Calculated properties

all-amorphous Al2O3-on-SiO2 stack, O atom (bonded to 1 Si at 1.59 Å and 1 Al at 1.78 Å with an angle of 132°; 2.7 Å from the defect's centre; 1.3 Å into the amorphous SiO2 from the interface) at an O vacancy (charge 0; 1.2 Å into the amorphous Al2O3 from the interface) in a stack by hybrid DFT (HSE06) (remark: one small model of the interface) -> ground-state intrinsic atomic orbital charge q_IAO of O -0.96 e